When a single Au adatom at a close-packed step of Ir(100) is calculated with transition-state theory on r2SCAN+rVV10 (remark: this method missed its lab check on barriers), the rate per path of hopping on the terrace (25 °C) is 170 s⁻¹, the rate per path of hopping on the terrace (100 °C) is 17000 s⁻¹, the rate per path of hopping on the terrace (250 °C) is 3.5e+06 s⁻¹ and the rate per path of hopping on the terrace (400 °C) is 6.5e+07 s⁻¹.
When Mn adatom at a close-packed Al(100) step is calculated with transition-state theory on PBEsol with r2SCAN+rVV10's prefactor (remark: the same calculation in r2SCAN+rVV10 missed its lab check on barriers; the adatom is metastable, as it's lower once it enters or rearranges the surface), the rate per path of hopping on the terrace (25 °C) is 0.00064 s⁻¹, the rate per path of hopping on the terrace (100 °C) is 0.99 s⁻¹, the rate per path of hopping on the terrace (250 °C) is 4300 s⁻¹ and the rate per path of hopping on the terrace (400 °C) is 440000 s⁻¹.
We ran transition-state theory on PBEsol on one W adatom at the triangular-microfaceted B step of the Ru(0001) surface (remark: the same calculation in r2SCAN+rVV10 missed its lab check on barriers; the adatom is metastable, as it's lower once it enters or rearranges the surface) and found that its rate per path of hopping on the terrace (25 °C) is 77 s⁻¹, its rate per path of hopping on the terrace (100 °C) is 9900 s⁻¹, its rate per path of hopping on the terrace (250 °C) is 2.5e+06 s⁻¹ and its rate per path of hopping on the terrace (400 °C) is 5.4e+07 s⁻¹.
When one Au adatom at the triangular-microfaceted B step of the Pt(111) surface is calculated with transition-state theory on PBEsol (remark: the same calculation in r2SCAN+rVV10 missed its lab check on barriers; only a scale, as the barrier is under 3 kT), the rate per path of hopping on the terrace (400 °C) is 7.9e+10 s⁻¹.
We ran transition-state theory on r2SCAN+rVV10 on one Ag adatom at the triangular-microfaceted B step of the Au(111) surface (remark: this method missed its lab check on barriers) and found that its rate per path of hopping on the terrace (25 °C) is 6.3e+10 s⁻¹.
When one Fe adatom at the triangular-microfaceted B step of the Cu(111) surface is calculated with transition-state theory on PBEsol with r2SCAN+rVV10's prefactor (remark: the same calculation in r2SCAN+rVV10 missed its lab check on barriers; only a scale, as the barrier is under 3 kT), the rate per path of hopping on the terrace (25 °C) is 4.2e+11 s⁻¹, the rate per path of hopping on the terrace (100 °C) is 5.8e+11 s⁻¹, the rate per path of hopping on the terrace (250 °C) is 8.4e+11 s⁻¹ and the rate per path of hopping on the terrace (400 °C) is 1e+12 s⁻¹.
We ran transition-state theory on PBEsol on one Cr adatom at the triangular-microfaceted B step of the Rh(111) surface (remark: the same calculation in r2SCAN+rVV10 missed its lab check on barriers; the search for paths was incomplete; a saddle lies slightly off the traced path) and found that its rate per path of hopping on the terrace (25 °C) is 2.5e+09 s⁻¹, its rate per path of hopping on the terrace (100 °C) is 1e+10 s⁻¹, its rate per path of hopping on the terrace (250 °C) is 5e+10 s⁻¹ and its rate per path of hopping on the terrace (400 °C) is 1.2e+11 s⁻¹.